[ωB97M(2)//PBE0-D3(BJ)] the gas-phase reaction Mo(EtCp)2H2 + NH3 → Mo(EtCp)H2(NH2) + EtCpH (remark: not checked against measurements; the saddle lies below the separated products; the barrier from the reactants' complex may be much higher): single-step enthalpy of the transition state relative to separated reactants at 298 K = 211.8 kJ mol⁻¹
[one-shot HSE06 on r²SCAN+rVV10 orbitals and geometries] a free-standing (100) film of 10 cation layers cut from α-PbO2-type (Pbcn) TiO2, indexed on a 4.5 × 5.5 × 4.9 Å cell, bare (remark: not checked against measurements): surface energy γ (mean of both faces) = 1.28 J/m^2
[RPBE on rescaled r²SCAN geometries] CoSi2 (Fm-3m), freestanding (111) thin film (t = 0.61 nm), 6 atomic layers, both faces Si-terminated and cut 0.77 Å above the next Co layer, with 8.2 F atoms/nm² adsorbed in an ordered layer on the top face (remark: not checked against measurements): [E(slab + n F) − E(slab) − (n/2) E(F2)]/n without ZPE = -3.49 eV
[HSE06 on r²SCAN geometries] amorphous 3:1:2 indium-gallium-zinc oxide, O atom (bonded to 1 Ga and 3 Zn; 2.95 Å from the defect) at interstitial H (charge +1; as a hydroxyl; nearest metals Zn at 2.4 Å, In at 2.5 Å, In at 2.7 Å, Ga at 3.0 Å and In at 3.0 Å) (remark: such values missed their lab check; a learned potential made the glass): C_Q(¹⁷O) = -0.62 MHz
[scalar-relativistic ωB97M-V] B + F system (two neutral atoms in free space), lowest electronic state found, head-on collision, by centre-of-mass energy (remark: not checked against measurements): distance of closest approach at 1 eV = 0.895 Å, distance of closest approach at 3 eV = 0.870 Å, distance of closest approach at 10 eV = 0.808 Å, distance of closest approach at 30 eV = 0.705 Å, distance of closest approach at 100 eV = 0.548 Å, distance of closest approach at 300 eV = 0.3759 Å
[r²SCAN+rVV10] (2×1) Si(100) with one hydrogen atom chemisorbed on each atom of the surface dimers, etch step (*Si)2(*SiH)SiH + HCl(g) → (*Si)(*SiH)SiHCl + *SiH (HCl breaking the Si-Si back bond; doped with As; As in place of a subsurface Si, two bonds from the site), 1.18 nm² cell (remark: a state is metallic, and so sensitive to the k-mesh): ΔZPE_ads (before reaction) = 0.03 eV
[r²SCAN+rVV10] free-standing Hf0.5Zr0.5O2 slab (parent phase: polar orthorhombic Pca21, orientation: (011), cation layers: 8), polar axis c, Hf and Zr in alternate planes, with 1 NH3 taken up on each face per 37 Å² cell (remark: not checked against measurements; it may have no barrier to the lower form; only metastable): ⟨d(M–OH)⟩ for μ_2-OH on the P− face = 2.21 Å, average Bader charge of OH coordinated to 2 cations on the negatively polarized surface = -0.70 e
[LAK on r²SCAN geometries] amorphous In-Zn oxide (In:Zn = 1:5), O atom (neighbours Zn at 1.89 Å (which has 4 O), Zn at 1.93 Å (4 O), In at 2.09 Å (5 O); 3.3 Å from the defect) at an O vacancy (charge +1; the missing O was bonded to 3 In; nearest metals In at 2.0 Å, In at 2.0 Å, In at 2.2 Å, Zn at 3.2 Å and Zn at 3.2 Å) (remark: a learned potential made the glass; it may ionize in a larger cell; this form is never the stable one in HSE06): integrated s spin density within the atom's PAW sphere = 0.004 electrons, atomic p spin population (PAW sphere) = 0.058 electrons
[scalar-relativistic CCSD(T)] Sr + Cd system (two neutral atoms in free space), lowest electronic state found, relative to the separate atoms (remark: not checked against measurements): pair potential V(r) at r = 1.8 Å = 12.50 eV, pair potential V(r) at r = 2 Å = 7.240 eV, pair potential V(r) at r = 2.2 Å = 4.404 eV, pair potential V(r) at r = 2.4 Å = 2.656 eV, pair potential V(r) at r = 2.6 Å = 1.545 eV, pair potential V(r) at r = 2.8 Å = 0.868 eV
[r²SCAN+rVV10] free-standing HfO2 slab (parent phase: polar orthorhombic Pca21, orientation: (101), cation layers: 12), polar axis c, with 1 × (OH⁻ added on the positive face and H⁺ added on the negative face) per 36 Å² cell (remark: not checked against measurements): eff. coordination no., cation layer 7 from the positive-polarization side = 6.8, eff. coordination no., cation layer 8 from the positive-polarization side = 6.8, eff. coordination no., cation layer 9 from the positive-polarization side = 6.8, eff. coordination no., cation layer 10 from the positive-polarization side = 6.8, eff. coordination no., cation layer 11 from the positive-polarization side = 6.5, eff. coordination no., cation layer 12 from the positive-polarization side = 5.1
[rev-vdW-DF2//r²SCAN+rVV10] α-cristobalite SiO2(101) surface with 4.9 single silanols/nm², etch step (*O)2TiF2 + HF(g) → (*O)TiF3 + *OH (HF breaking the Ti-O back bond; once the site has reacted with 1 HF; Ti in place of the reacting Si atom; the site also has a dative bond to *OH), 1.63 nm² cell (remark: r2SCAN+rVV10 missed its lab check on barriers): reaction barrier measured from the adsorbed initial state = 0.58 eV, ΔETS vs. isolated reactants = -0.09 eV, ΔE‡_rev (from an intermediate) = 0.28 eV
[ωB97M-V//ωB97X-D3(BJ)] gas-phase dissociative ionization e⁻ + ZnEt → Zn⁺ + C2H5 + 2 e⁻ (remark: not checked against measurements): thermochemical threshold Eth(0 K) = 9.85 eV